Computed values

Be₇Te₅Se₂ (C2, #5) / HSE / magnetic moment: 0.00 μB/atom
lithium cyanate (LiOCN) (R3m, #160) / r²SCAN / density: 1.89 g/cm³ / energy above competing phases: 104 meV/atom / cohesive energy: 5.28 eV/atom
oxygen-bridged dimer H-Si(CH₂)(NH)-O-Si-OH strained by +2% / GGA-PBE / strain and crowding energy: 1.81 eV per dimer
CdTe, doped with 10^17.3 cm⁻³ P, grown at 600 °C with anion share 0.1 / our DFT code (r²SCAN) / log10 of the holes per cm³: 17.24 / acceptor level: 0.0498 eV / log10 of the compensating charge per cm³: 13.46 / supersaturation: -0.684 eV
K₂TiTeO₆ (Fm3̄m, #225) / HSE / calculated band gap: 3.08 eV
GaAs/Ga₃InAs₄ (cation first, ε = −1% in Ga₃InAs₄) / our DFT code (LDA) (remark: positive if it keeps its carrier in the second material) / conduction band offset: 0.152 eV
Te₃I (R3̄m, #166) / r²SCAN+rVV10 / magnetic moment: 0.00 μB/atom
Li₂TiCl₆ (C2/m, #12) / vdW-DF-cx / magnetic moment: 0.00 μB/atom
(001) TaS₂Cl₂ surface (P1̄, #2) / r²SCAN+rVV10 / semilocal ionisation energy: 5.49 eV / semilocal electron affinity: 3.86 eV
GaAs, doped with 10^15.5 cm⁻³ Zn, grown at 600 °C with anion share 0.7 / VASP (PBEsol with hybrid band edges) (remark: in holes, at the solubility limit) / log10 of the doping limit per cm³: 19.71
PtSi39 (I-4) / r²SCANh / magnetic moment: 0.00 μB/atom
+0.42%-strained Si with Ga concentration 1.5×10¹³ cm⁻³ / effective-mass theory with HSE06 parameters and dopant level / binding energy: 44.6 meV
Mo(100)|CaO|MnO|MgO at +1% strain / VASP (PBE+U) / work function: 2.77 eV / ordering energy: 31.3 meV / film's stress: -1.58 N/m / work of separation: 1.72 J/m²
Sc₃Si₅/Si interface at a doping concentration of 2.5 × 10²⁰ cm⁻³ / our DFT code (LDA) / electron barrier: -0.0211 eV / work of separation: 2.85 J/m² / Fermi level's depth in the slab's own bands: 0.021 eV / log10 of the p-type contact resistivity: -8.40 Ω cm²
Cd₂SnS₄ (I4̄, #82) / HSE06+D3 / calculated least direct gap: 2.46 eV / density: 4.59 g/cm³ / energy above competing phases: 42 meV/atom
Li₃TcO₅ (P1̄, #2) / HSE / calculated band gap: 2.85 eV